According to r2SCAN, Ag3BiCd2O6 (space group C2/m) has a cell length a of 5.834 Å, a unit-cell edge length b of 10.14 Å, a length of lattice vector c of 6.688 Å, a ρ of 7.524 g/cm^3, a ⟨dNN⟩ of 2.116 Å and a β (conventional cell) of 107.8 deg.
At the HSE06 level, HfO6ScTa (space group P-31c) (-2.25% biaxial strain parallel to (0001)) shows a cell length a of 5.139 Å, a length of lattice vector c of 9.292 Å, a ρ of 7.819 g/cm^3, a ⟨dNN⟩ of 2.002 Å, a min. Ta–1NN distance of 1.974 Å and a first-shell Ta bond distance (max.) of 1.974 Å.
At the r2SCAN level, YNiGe2 (space group Cmcm) (+1% biaxial strain in the (010) plane) shows a cell length a of 4.143 Å, a unit-cell edge length b of 16.51 Å, a length of lattice vector c of 4.147 Å, a ρ of 6.857 g/cm^3, a ⟨dNN⟩ of 2.512 Å and a min. Ge–1NN distance of 2.280 Å.
At the PBEsol level, GeNi7 (space group P-6m2) (+2.4% biaxial strain parallel to (0001)) shows a cell length a of 5.057 Å, a length of lattice vector c of 3.969 Å, a ρ of 9.133 g/cm^3, a ⟨dNN⟩ of 2.461 Å, a min. Ge–1NN distance of 2.477 Å and a first-shell Ge bond distance (max.) of 2.529 Å.